With r2SCAN, we obtain for CdZnAs₂O₇ (space group Cc, #9) a mean distance from Cd to its 5 nearest neighbours of 2.272 Å.